Computed values

At the rev-vdW-DF2 level, MoBr4 adsorbed on Mo/Si-terminated tetragonal MoSi2(110) (remark: this method missed its lab check) shows an adsorption energy (negative if bound) of -5.46 eV and a formation energy (against Mo(s), HBr(g) and H2(g)) of -6.28 eV.
At the ωB97M-V without VV10//ωB97X-D3(BJ) level, gaseous NbF2 (name: niobium difluoride) (remark: not checked against measurements) shows a mean static electronic polarizability of 7.82 Å³.
According to r²SCAN+rVV10 on rev-vdW-DF2 geometries, an ordered monolayer of the phosphonic acid C18H39O3P (R-PO(OH)2 → RPO3H* + H*, R = octadecyl, H* on a surface anion) on clean (0001) facet of α-phase Al2O3 (5.11 molecules per nm², 1 per cell) (remark: not checked against measurements; protons moved, so the layer isn't quite the equation's product; includes a rearrangement of the surface) has a reaction energy per molecule (from the uncoated surface and the gas, negative if favourable) of -5.06 eV.
At the LDA level, wurtzite AlN with Y on 25% of the cation sites, with the dopants confined to every second basal plane (stress-free, Al36Y12N48 cell, single domain) (remark: the same calculation in r2SCAN+rVV10 missed its lab check) shows a piezoelectric constant d33 of 10.1 pm/V, a piezoelectric constant d31 of -4.4 pm/V, a piezoelectric constant d15 of -8.0 pm/V and a piezoelectric constant d33,f of a clamped film (along c) of 6.05 pm/V.
At the r²SCAN on r²SCAN+rVV10 geometries level, a C atom (in C5H10O2; bonded to 3 H and C; one of 3 alike) of reacted tBuCOOH (turned into C6H13O2 (with CH3 from the slab, on Si)) on amorphous SiO2 with 4.1 Si-CH3 groups/nm² (coverage 0.69 per nm²) (remark: one small patch, and a learned potential made the glass; other products may be lower) shows a Bader charge of C (ground state) of -0.01 e, a Bader charge of C (with the core hole, counting its charge) of -1.12 e, an adsorbate's gain of Bader electrons with the core hole (which overstates the charge transfer) of 0.14 and a range of the initial-state C 1s shifts over the like atoms (highest less lowest) of 0.07 eV.
According to r²SCAN + Boltzmann transport, fcc Cu(110) with one adsorbed Ta atom per cell (108 Å² surface cell) (remark: this method missed its lab check) has a diffuseness 1 - p of electron scattering (share of drift momentum lost, 0 if specular) of 0.636, an added resistivity times thickness per surface of a thick film (averaged over current directions) of 8.37 μΩ cm nm, an added resistivity times thickness per surface of a thick film (current along [1-10]) of 8.26 μΩ cm nm, an added resistivity times thickness per surface of a thick film (current along [001]) of 8.48 μΩ cm nm, a diffuse-scattering cross-section per defect of 57.2 Å² and a rise in resistivity times thickness over the clean surface's, scaled to one defect per nm² of 7.52 μΩ cm nm.
According to B3LYP-D4/C-PCM, ethylenediamine-assisted hydrolysis of the Si–N bond in the silicon nitride cluster model Si(NHSiH3)2(OH)-NHSiH3 in aqueous solution (3 further explicit waters, etchant at 1 mol/L, associative path) (remark: this method missed its lab check; ωB97M-V's Si-N barriers are far below those from measured etch rates) has a Gibbs energy rise at 25 °C (between the two points that set ωB97M-V's barrier) of 72.2 kJ/mol.
At the r²SCAN + defect scattering theory level, nitrogen displaced off-center from the gold lattice site in cubic Al2 Au1 in Fm-3m, #225 (remark: not checked against measurements; spin-orbit coupling would change it) shows a residual resistivity in the dilute limit of 16.5 μΩ cm per at.%.